First-principles data

When substitutional Er on the Te site in alpha-TeO2 (using elemental reference phases for the atomic chemical potentials) is calculated with rev-vdW-DF2 with HSE06 band edges (remark: not converged with the cell's size; the guest's 4f shell is frozen; not checked against measurements), the defect formation energy at mid-gap is -6.45 eV and the favoured charge state with the Fermi energy at the middle of the band gap is -1 e.
When a Li interstitial (Li_i) in luzonite Ga0.75Al0.25As in P-43m (ordered compound, μ_i set to the pure elements) is calculated with HSE06 hybrid DFT (remark: a lower state may be missing; not checked against measurements), the defect formation energy at mid-gap is -0.39 eV, the favoured charge state with the Fermi energy at the middle of the band gap is 1 e and the defect formation energy at the valence band maximum (q = +1) is -1.23 eV.
When a Li interstitial (Li_i) in tetragonal ordered Mg0.5Zn0.5Se in P-4m2 (ordered compound, μ_i set to the pure elements) is calculated with HSE06 hybrid DFT (remark: a lower state may be missing; not checked against measurements), the defect formation energy at mid-gap is -1.20 eV, the favoured charge state with the Fermi energy at the middle of the band gap is 1 e and the defect formation energy at the valence band maximum (q = +1) is -2.67 eV.
We ran r2SCAN+rVV10 with HSE06 band edges on a Pt substitutional on Mo (PtMo) in 3R-molybdenum(IV) sulfide (chemical potentials referenced to the elemental phases) (remark: not checked against measurements) and found that its defect formation energy at mid-gap is 4.98 eV and its favoured charge state with the Fermi energy at the middle of the band gap is -1 e.
We ran HSE06 hybrid DFT on an As substitutional on O (AsO) in rutile germanium oxide (chemical potentials referenced to the elemental phases) (remark: an unsure finite-size correction; not checked against measurements) and found that its defect formation energy at mid-gap is 6.69 eV, its favoured charge state with the Fermi energy at the middle of the band gap is 5 e and its defect formation energy at the valence band maximum (q = +5) is -2.75 eV.
When a Si substitutional on As (SiAs) in cubic ordered In0.25Al0.75As in P-43m (ordered compound, μ_i set to the pure elements) is calculated with rev-vdW-DF2 with HSE06 band edges (remark: not checked against measurements), the defect formation energy at mid-gap is 1.48 eV and the favoured charge state with the Fermi energy at the middle of the band gap is -1 e.
We ran HSE06 hybrid DFT on Cd on Al's site in Ga3AlP4 in P-43m (an ordered alloy, with the pure elements as reservoirs) (remark: not checked against measurements) and found that its defect formation energy at mid-gap is 1.65 eV, its favoured charge state with the Fermi energy at the middle of the band gap is -1 e, its defect formation energy at the valence band maximum (q = 0) is 2.48 eV and its defect formation energy at the valence band maximum (q = -1) is 2.79 eV.
When a Ru substitutional on In (RuIn) in tetragonal ordered In0.5Al0.5P in P-4m2 (chemical potentials referenced to the elemental phases) is calculated with rev-vdW-DF2 with HSE06 band edges (remark: not checked against measurements), the defect formation energy at mid-gap is 1.75 eV and the favoured charge state with the Fermi energy at the middle of the band gap is 0.00 e.
We ran rev-vdW-DF2 with HSE06 band edges on a vanadium substitutional on Y in monoclinic YAl3N4 (yttrium aluminum nitride) in Cm (ordered compound, μ_i set to the pure elements) (remark: not checked against measurements) and found that its defect formation energy at mid-gap is -0.13 eV and its favoured charge state with the Fermi energy at the middle of the band gap is 1 e.
When a Nb substitutional on Al (NbAl) in rhombohedral lanthanum aluminum oxide (chemical potentials referenced to the elemental phases) is calculated with r2SCAN with HSE06 band edges (remark: not checked against measurements), the defect formation energy at mid-gap is 0.94 eV and the favoured charge state with the Fermi energy at the middle of the band gap is 2 e.
When N on O's site in cubic La2O3 in Ia-3 (with the pure elements as reservoirs) is calculated with rev-vdW-DF2 with HSE06 band edges (remark: not checked against measurements), the defect formation energy at mid-gap is 5.09 eV and the favoured charge state with the Fermi energy at the middle of the band gap is -1 e.
We ran r2SCAN with HSE06 band edges on a Pb substitutional on Be (PbBe) in wurtzite beryllia in P63mc (chemical potentials referenced to the elemental phases) (remark: not converged with the cell's size; not checked against measurements) and found that its defect formation energy at mid-gap is 10.36 eV and its favoured charge state with the Fermi energy at the middle of the band gap is 0.00 e.
We ran r2SCAN with HSE06 band edges on a H interstitial (H_i) in cubic ordered Mg0.125Zn0.875Se in F-43m (ordered compound, μ_i set to the pure elements) (remark: a lower state may be missing; not checked against measurements) and found that its defect formation energy at mid-gap is 1.23 eV and its favoured charge state with the Fermi energy at the middle of the band gap is 1 e.
When a Cl interstitial (Cl_i) in cubic dysprosium(III) oxide (chemical potentials referenced to the elemental phases) is calculated with r2SCAN with HSE06 band edges (remark: a lower state may be missing; the guest may have taken a host atom's site; the guest's 4f shell is frozen; not checked against measurements), the defect formation energy at mid-gap is 1.38 eV.
When Er on Sb's site in rhombohedral Sb2Te3 in R-3m (with the pure elements as reservoirs) is calculated with HSE06 hybrid DFT (remark: an unsure finite-size correction; the guest's 4f shell is frozen; not checked against measurements), the defect formation energy at mid-gap is -3.60 eV, the favoured charge state with the Fermi energy at the middle of the band gap is 0.00 e and the defect formation energy at the valence band maximum (q = 0) is -3.60 eV.
We ran rev-vdW-DF2 with HSE06 band edges on interstitial Cr in Bi3SbTe6 in R-3m (an ordered alloy, with the pure elements as reservoirs) (remark: a lower state may be missing; not checked against measurements) and found that its defect formation energy at mid-gap is 0.96 eV and its favoured charge state with the Fermi energy at the middle of the band gap is 1 e.
When a Hf substitutional on Sb (HfSb) in orthorhombic antimony(III) selenide (4c Wyckoff site, 5 Se neighbors at an average of 2.84 Å, chemical potentials referenced to the elemental phases (Δμ_i = 0)) is calculated with HSE06 hybrid DFT (remark: a hybrid suits this metal reservoir poorly; not checked against measurements), the defect formation energy at mid-gap is -3.05 eV, the favoured charge state with the Fermi energy at the middle of the band gap is 1 e, the defect formation energy at the valence band maximum (q = +1) is -3.77 eV and the defect formation energy at the valence band maximum (q = -1) is -1.28 eV.
We ran r2SCAN with HSE06 band edges on Fe on Zn's site in MgZnO2 in Pmc21 (an ordered alloy, with the pure elements as reservoirs) (remark: not checked against measurements) and found that its defect formation energy at mid-gap is -0.33 eV and its favoured charge state with the Fermi energy at the middle of the band gap is 1 e.
When a Ba substitutional on In (BaIn) in hexagonal indium(III) nitride (chemical potentials referenced to the elemental phases) is calculated with rev-vdW-DF2 with HSE06 band edges (remark: an unsure finite-size correction; not converged with the cell's size; not checked against measurements), the defect formation energy at mid-gap is 1.11 eV and the favoured charge state with the Fermi energy at the middle of the band gap is 0.00 e.
When Re on Ga's site in CuAu-ordered GaAlAs2 in P-4m2 (an ordered alloy, with the pure elements as reservoirs) is calculated with r2SCAN with HSE06 band edges (remark: not checked against measurements), the defect formation energy at mid-gap is 3.45 eV and the favoured charge state with the Fermi energy at the middle of the band gap is 0.00 e.
When a Sr substitutional on Ge (SrGe) in alpha-germanium monoselenide in Pnma (chemical potentials referenced to the elemental phases) is calculated with r2SCAN+rVV10 with HSE06 band edges (remark: not checked against measurements), the defect formation energy at mid-gap is -3.79 eV and the favoured charge state with the Fermi energy at the middle of the band gap is 0.00 e.
When an I substitutional on Se (ISe) in monoclinic arsenic(III) selenide in C2/m (4i site, CN = 3 (As), d_avg = 2.58 Å, each μ equal to that of the pure element) is calculated with HSE06 hybrid DFT (remark: not checked against measurements), the defect formation energy at mid-gap is 0.21 eV, the favoured charge state with the Fermi energy at the middle of the band gap is 1 e, the defect formation energy at the valence band maximum (q = +1) is -0.30 eV and the defect formation energy at the valence band maximum (q = -1) is 1.25 eV.
We ran HSE06 hybrid DFT on a Mg substitutional on Pb (MgPb) in galena (lead sulphide) in Fm-3m (chemical potentials referenced to the elemental phases) (remark: not checked against measurements) and found that its defect formation energy at mid-gap is -1.60 eV, its favoured charge state with the Fermi energy at the middle of the band gap is 0.00 e and its defect formation energy at the valence band maximum (q = 0) is -1.60 eV.
When a F substitutional on As (FAs) in tetragonal ordered AlSb0.5As0.5 in P-4m2 (ordered compound, μ_i set to the pure elements) is calculated with rev-vdW-DF2 with HSE06 band edges (remark: not checked against measurements), the defect formation energy at mid-gap is -1.81 eV and the favoured charge state with the Fermi energy at the middle of the band gap is 0.00 e.